Calculated properties

Crystal & Symmetry & Theory & Resistivity–mean free path product along the worst axis [×10⁻¹⁶ Ω m²] \\
\hline
K2TlCdBr6 & P21/c & r2SCAN+rVV10 & 95.3 \\
monoclinic Y3Pd2Ga4 & C2/m, No. 12 & DFT-r2SCAN & 52.9 \\